With r2SCAN meta-GGA, we obtain for Nd2Cu3Zn3Ge3 (space group No. 189) an αV/3 at 300 K (r2SCAN, full QHA) of 17.7 10⁻⁶/K, a degree of cancellation of the positive thermal expansivity contribution by negative-γ phonon modes at T = 300 K (r2SCAN meta-GGA) of 0.00 % and a product of the modulus of elasticity E and the squared mean coefficient of linear thermal expansion at 300 K from r²SCAN of 30.2 J/(m³ K²).

Calculations on Al5AsP4 (space group Cmc21) with r²SCAN+rVV10 with the gap of HSE06, with independent particles yield a largest principal value of the long-wavelength refractive index n∞ of 2.76 and an oscillator energy in the single-oscillator model of refractive index dispersion of 5.5 eV.

Calculations on the (110) facet of Ta2MoFe (space group No. 225) with r2SCAN meta-GGA yield a surface energy γ of 2.81 J/m2.

Calculations on SbTe2 (space group No. 14) (temperature: 300) with r²SCAN+rVV10 yield a r2SCAN-BTE phonon thermal conductivity at 300 K, maximised over all directions of 2.04 W m⁻¹ K⁻¹, a r2SCAN-BTE orientationally averaged lattice thermal conductivity at 300 K in the isotopically pure limit of 1.01 W m⁻¹ K⁻¹, a τ_4ph⁻¹/τ_tot⁻¹ for heat-carrying modes (r2SCAN-BTE, T = 300 K) of 10.1 %, a phonon MFP at 50% of cumulative κL at 300 K from the Boltzmann transport equation with r2SCAN of 13.0 nm, a r2SCAN phonon thermal conductivity in the a direction at 300 K from Boltzmann transport theory of 0.69 W m⁻¹ K⁻¹ and a lattice thermal cond. κ_latt ∥ b (T = 300 K, r2SCAN, Boltzmann eq.) of 2.04 W m⁻¹ K⁻¹.

Calculations on Al7O3N5 (space group No. 160) with r2SCAN meta-GGA yield a heat of formation of -2.11 eV atom⁻¹.

With r²SCAN+rVV10, we obtain for NbOCl2 (niobium oxide dichloride) (space group No. 5) a net magnetic moment μ of 0.00 μB/atom.

Calculations on MoO2F2 (space group R32) with r2SCAN meta-GGA yield a heat of formation of -2.39 eV atom⁻¹. Experiment gives MoO2F2 (phase not stated) a formation enthalpy of -1200 kJ/mol (298 K).

Calculations on PtS (platinum(II) sulfide) (space group No. 131) with r2SCAN meta-GGA yield a density ρ of 10.04 g cm⁻³ and a formation energy ΔEcp relative to the most competing phases of -113 meV per atom. When it is measured, the density is 10.04 g/cm³ (300 K).

Calculations on Mg3Pt3Ge4 (space group No. 229) with r2SCAN meta-GGA yield a heat of formation of -0.54 eV atom⁻¹.

With r²SCAN+U, we obtain for Mg2FeGaAl2O8 (space group Imm2) an incompressibility of 199 GPa.

Calculations on BNH2 (space group Pmc21) with the Bethe-Salpeter equation (on r²SCAN's bands) yield a BSE-calculated electron–hole binding energy of the lowest-lying spin-singlet exciton of 1.613 eV, an E(first bright exciton) − E(S1) of 2 meV, an energy of the first non-dark singlet exciton relative to the lowest singlet of 2 meV, a total oscillator strength of the first bright excitonic transition of 9.43 per nm³, an oscillator strength of the first bright exciton along its strongest polarization direction of 28.3 per nm³ and a ΔEST of 202.2 meV.

Calculations on Ba5Nb2O9 (space group No. 194) with r2SCAN meta-GGA yield a volume per atom of 18.4 Å^3/atom.

Calculations on CaTi2O4-type magnesium chromite with r²SCAN+U (remark: the crystal is unstable) yield a negative of the reaction energy with ice of 0.23 eV per molecule.

With r2SCAN meta-GGA, we obtain for the (111) facet of OsIrAl2 (space group No. 225) a surface energy γ of 3.03 J/m2.

Calculations on Ti2TaWC4 (space group No. 10) with linear response in r²SCAN yield an electron-phonon coupling parameter λel-ph of 0.88.

With r2SCAN meta-GGA, we obtain for Cd2AuAlS4 (space group No. 121) an electron effective mass for density of states calculations of 0.18 mₑ, a hole DOS mass of 7.26 mₑ, a minimum energy separation to the next conduction band for states near the CBM of 1.97 eV, a smallest principal value of the conduction-band effective mass tensor of 0.18 mₑ, a maximum directional electron effective mass of 0.19 mₑ and an energy separation between the CBM and the opposite-spin conduction band edge of 0.00 eV.

Calculations on Cs2Se2S (space group No. 26) with HSE06 hybrid DFT yield a theoretical bandgap of 1.78 eV.

With HSE06 with spin-orbit coupling where it matters, we obtain for CaPbSe2 (space group No. 123) a me* of 0.07 mₑ.

Calculations on CsYP2Se6 (space group No. 149) with r²SCAN+rVV10 yield a theoretical Kane energy EP of the lowest direct interband transition of 0.04 eV.

Calculations on ordered YGa0.5Al2.5 (space group No. 123) (spin-orbit: if heavy) with r2SCAN meta-GGA yield an electrical resistivity of a square nanowire 8 nm wide at 300 K (r2SCAN, with any SOC correction) of 30.8 μΩ-cm.

Calculations on Ag2WSe4 (space group No. 121) with r²SCAN+rVV10 yield a volume per atom of 26.7 Å^3/atom.

With r²SCAN+rVV10, we obtain for the (01-12) surface of SnS (space group R3m) a surface energy γ of 0.22 J/m2.

With time-dependent LDA, we obtain for 3C-silicon carbide (space group No. 216) a TDDFT principal electron energy-loss peak position of 22.4 eV.

With r2SCAN meta-GGA, we obtain for Li8Ag4BiSb3 (space group No. 215) a density ρ of 5.97 g cm⁻³, a formation energy ΔEcp relative to the most competing phases of 23 meV per atom and a cohesive energy (E_coh) of 2.60 eV atom⁻¹.